First-principles data

Task: estimate the r2SCAN+rVV10 result for Cs3Pb2Br9 (space group P-3m1, #164).
Answer: colour CIELAB (L*) 36, colour CIELAB (a*) 9, colour CIELAB (b*) -17 and colour CIELAB (C*) 19

Q: What does r²SCAN give for La5Rh2Pt2 (space group Cmce, #64)?
A: The colour CIELAB (L*) is 77, the colour CIELAB (a*) is 2, the colour CIELAB (b*) is 1 and the colour CIELAB (C*) is 3.

Q: What does r²SCAN give for In (indium metal) (space group Im-3m, #229)?
A: The colour CIELAB (L*) is 97, the colour CIELAB (a*) is 0.00, the colour CIELAB (b*) is 0.00 and the colour CIELAB (C*) is 0.00.

Q: What does r2SCAN+rVV10 give for CaLa6Se8 (space group Fm-3m)?
A: The colour CIELAB (L*) is 43, the colour CIELAB (a*) is -5, the colour CIELAB (b*) is 2 and the colour CIELAB (C*) is 5.

Task: estimate the r²SCAN result for La2RuRhB2N2 (space group P-4m2, #115).
Answer: colour CIELAB (L*) 72, colour CIELAB (a*) 1, colour CIELAB (b*) 7 and colour CIELAB (C*) 7

Task: estimate the r²SCAN result for TiPd4Cu5 (space group P-1).
Answer: colour CIELAB (L*) 86, colour CIELAB (a*) -3, colour CIELAB (b*) 4 and colour CIELAB (C*) 5

Q: What does r²SCAN give for Sc6Al2N (space group Fm-3m, #225)?
A: The colour CIELAB (L*) is 74, the colour CIELAB (a*) is 6, the colour CIELAB (b*) is -4 and the colour CIELAB (C*) is 7.

Q: What does r²SCAN give for Y3Au5 (space group P-62m, #189)?
A: The colour CIELAB (L*) is 73, the colour CIELAB (a*) is 5, the colour CIELAB (b*) is -5 and the colour CIELAB (C*) is 7.